Calculated properties

| Formula | Space group | Case | Theory | Remark | Result |
|---|---|---|---|---|---|
| H2O2 on a-Al2O3 with 7.2 F per nm² | - | coverage 0.90 per nm², intact | RPBE-D3//r2SCAN+rVV10 | not checked against measurements; one small patch, and a learned potential made the glass; the surface is metastable, as it has a lower form; a bond of the surface opens | adsorption energy (negative if bound) -1.10 eV |
| bare Nb(110) surface | - | reaction AlMe3 → AlMe2* + Me* (dissociative adsorption), 1.23 nm² cell | rev-vdW-DF2//r2SCAN+rVV10 | r2SCAN+rVV10 missed its lab check on barriers | Ea (relative to the adsorbed state) 0.07 eV; apparent barrier referenced to separated reactants -1.84 eV; ΔE‡_rev 0.50 eV |
| aminated monoclinic HfO2(001) with 3.8 bridging NH2 and 3.8 bridging OH per nm² | - | band of the bend of NH bonded to three Hf (the higher in wavenumber of 2 such; one mode per cell) at the reacting site after the step N-H* + HfCl4 → N-HfCl3* + HCl, 1.1 nm² cell | rev-vdW-DF2 | such values missed their lab check in r2SCAN+rVV10; the product may have lower forms | harmonic frequency 756 cm^-1 |
| MoSi2(110) surface step MoOI3(a) → MoI3(a) + O(a) (tetragonal phase, Mo/Si-terminated) | - | - | rev-vdW-DF2 | this method puts whole depositions too far uphill | ΔrE for separately adsorbed species 0.30 eV |
| pristine Ta(110) | - | surface Ta atom (bonded to 10 Ta, and to Cl of the adsorbate; 0.1 Å above the adsorbate-free surface's top heavy atom; one of 5 alike) beside reacted TaCl5 (split into Cl3Ta (on Ta) and 2 × Cl (on Ta)), coverage 0.81 per nm² | r2SCAN ΔSCF on r2SCAN+rVV10 geometries | its lab check passed, but had no case like this; other products may be lower | BE(Ta 4f7/2) relative to the Fermi edge with single-line experimental calibration 22.09 eV; Ta 4f7/2 CLS relative to the substrate component 0.52 eV; Ta 4f7/2 XPS shift due to initial-state effects, measured from the substrate's own peak 0.62 eV; final-state term of ΔEB(Ta 4f7/2) relative to the substrate peak -0.10 eV |
| nitrided SiO2 on the polar faces of 4H-SiC | - | Si atom (bonded to 2 O at 1.57 to 1.61 Å, 1 H at 1.67 Å and 1 N at 1.68 Å; bonded to the added H; 1.5 Å into the amorphous SiO2 from the interface at the Si face (0001) of 4H-SiC) at an O vacancy with added H (charge +1; 0.8 Å into the amorphous SiO2 from the interface at the Si face (0001) of 4H-SiC) in a stack | r2SCAN ΔSCF on HSE06 geometries | atoms' shifts narrowly missed their lab check; one small model of the interface; a lower structure may be missing; the frozen core made Si's shifts 12% too large in test molecules | ΔBE (Si 2p, same atom, with defect minus without) 0.84 eV |
| amorphous indium gallium oxide with an atomic In:Ga ratio of 3:1 | - | O atom (neighbours Ga at 1.97 Å (which has 5 O), In at 2.24 Å (4 O), In at 2.24 Å (6 O), In at 2.28 Å (5 O); 2.61 Å from the defect) at an O vacancy (charge 0; the missing O was bonded to 3 In and 1 Ga; nearest metals In at 1.7 Å, In at 2.0 Å, Ga at 2.4 Å, In at 2.7 Å and In at 3.6 Å), 1 eV broadening, energy scale calibrated to ZnO's measured peak | r2SCAN with half a core hole | not checked against measurements; a learned potential made the glass | σ_peak (O K-edge absorption, 1st of 3 peaks) 1.38 Mb; O K-edge XAS intensity at the top of peak 2 of 3 (as a cross section) 0.66 Mb; O K-edge NEXAFS cross section at the 3rd of 3 maxima 0.46 Mb |
| bare Ru(0001) surface | - | band of the symmetric Ru-N stretch of NH2 bonded to two Ru (one mode per cell) at the reacting site after the step NH3 → NH2* + H* (NH3 dissociates at a bond to H), 1.0 nm² cell | r2SCAN+rVV10 | the product may have lower forms | average interatomic distance in the bonds that stretch 2.104 Å; interatomic force constant along the bond axis, from the Cartesian Hessian 7.4 eV/Å² |
| surface-hydroxylated bixbyite-structured In2O3(111) bearing 3.4 bridge-bonded OH per nm² | - | O atom (in HOZn; bonded to H and Zn; accepting an H bond from O) of the adsorbed product of the step O-ZnEt* + H2O → O-Zn(OH)* + C2H6 (earlier: ZnEt2 binds at O-H and loses Et as C2H6), coverage 0.56 per nm² | HSE06 ΔSCF on r2SCAN+rVV10 geometries | its lab check passed, but had no case like this; the product may have lower forms | BE(O 1s) relative to E_vac of the surface prior to adsorption (single-line experimental calibration) 536.12 eV; O 1s CLS relative to the substrate component 2.30 eV |
| AlCV2 | P63/mmc | vacancy-assisted Sc migration, on Al's site, paired with a vacancy of Al | RPBE on r2SCAN geometries | the same calculation in r2SCAN missed its lab check; an upper bound; diffusion in real samples may be far faster | activation energy of diffusion with equilibrium vacancies, referenced to bulk Al 3.49 eV |
| interstitial C near the interface of amorphous Al2O3 on amorphous InGaZn4O7 | - | 0.1 Å into the amorphous Al2O3 from interface 2, bonded to 2 O + 1 Zn at charge +3, bonded to 1 Ga + 1 O + 1 Zn at charge 0 | hybrid DFT (HSE06) | one site in one model; one charge is only metastable; includes a wider rearrangement of the stack; this method missed its lab check | E − EV of amorphous InGaZn4O7 for the vertical 0 → +1 transition 1.66 eV; lattice relaxation energy following the vertical 0 → +1 transition 1.17 eV; configuration-coordinate difference ΔQ between the +1 and 0 charge states 4.2 amu^½ Å |
| surface step Al(CH3)2ClI* + Cu* → Al(CH3)ClI* + Cu(CH3)* on the Al/Cu-terminated (001) surface of η2-CuAl, indexed with axes b < c < a | - | - | rev-vdW-DF2 | this method missed its lab check | ΔE‡ from the separately adsorbed reactants 1.14 eV |